{"compound": "chalcopyrite ZnGeN2", "system": "under biaxial strain of +0.5% in the (001) plane", "method": "PBEsol on HSE06 bands + SOC", "isotropic average of the electron mobility at room temperature [cm² V⁻¹ s⁻¹]": 1112, "average electron mobility in the strained plane at room temperature [cm² V⁻¹ s⁻¹]": 1078, "μ_e at room temperature (⊥ strained plane) [cm² V⁻¹ s⁻¹]": 1179, "directionally averaged hole mobility at room temperature [cm² V⁻¹ s⁻¹]": 105.2, "300 K average hole mobility in the plane of the applied strain [cm² V⁻¹ s⁻¹]": 80.50, "hole mobility μ_⊥ at room temperature (perpendicular to the strain plane) [cm² V⁻¹ s⁻¹]": 154.6, "expt.": "ZnGeN2 (phase not stated): electron mobility 17 cm²/(V s) (298 K, Hall mobility, highest among MOCVD films on sapphire, unintentional n-type 2e18-2e19 cm-3)"}
{"compound": "YZnPO", "space_group": "R-3m", "method": "r2SCAN", "calculated band gap E_g [eV]": 1.58}
{"compound": "BaMg2Bi2O8", "space_group": "R-3", "method": "r2SCAN", "V/N [Å^3/atom]": 14.7}
{"compound": "Pd5ZnSe", "space_group": "P4/mmm", "method": "PET-OMat-S (machine-learned potential)", "enthalpy of formation [eV per atom]": -0.31}
{"compound": "DyMn2O6", "space_group": "P-31m", "method": "HSE06", "remark": "not the ground state; doubtful: the cell isn't fully relaxed", "magnetization M [μ_B/atom]": 1.33}
{"compound": "La6CoO12", "space_group": "R-3", "method": "PBEsol", "bulk elastic modulus [GPa]": 126}
{"compound": "LiAlI4", "space_group": "I-4", "method": "SG4", "remark": "doubtful: it relaxed to a cell whose proportions differ from the given one's by over 8%", "average electron effective mass [m0]": 0.92}
{"compound": "scheelite-type BiAsO4", "system": "under biaxial strain of -0.5% in the (110) plane", "method": "PET-OMat-S (machine-learned potential)", "ΔE vs. the undeformed cell [meV/atom]": 0.356, "average in-plane stress (tensile positive) [GPa]": -0.890}
{"compound": "ZrTi2TaN4", "space_group": "P2/m", "method": "SevenNet-0 (machine-learned potential)", "remark": "without LO-TO splitting", "maximum zone-center phonon frequency (no LO-TO splitting) [cm-1]": 524}
{"compound": "Hf4S5Te3", "space_group": "Pm", "system": "+0.8% axial strain in the [100] direction", "method": "r²SCAN+D3(BJ)", "calculated band gap E_g [eV]": 0.00}
{"compound": "LaC3O6H3", "space_group": "R3m", "method": "vdW-DF-C09", "calculated lowest direct bandgap [eV]": 4.036}
{"compound": "Ca4GeS5", "space_group": "I4", "system": "at 2 GPa", "method": "LDA", "calculated band gap E_g [eV]": 1.54}
{"compound": "K3RbLi2Bi2", "space_group": "Pm", "method": "r2SCAN", "average electron effective mass [m0]": 0.14}
{"compound": "HfPdGeSi", "space_group": "Pmn21", "method": "PET-MAD-S 1.6 (machine-learned potential)", "enthalpy of formation [eV per atom]": -0.39}
{"compound": "BaLaTe2", "space_group": "R-3m", "method": "r2SCAN", "N(E) within ~0.2 eV of E_F [states/eV per atom]": 0.515, "avg. Fermi velocity v_F [10⁵ m/s]": 5.177}
{"compound": "Heusler MnCo2Sb", "space_group": "Fm-3m", "method": "HSE06", "remark": "without LO-TO splitting", "maximum zone-center phonon frequency (no LO-TO splitting) [cm-1]": 236}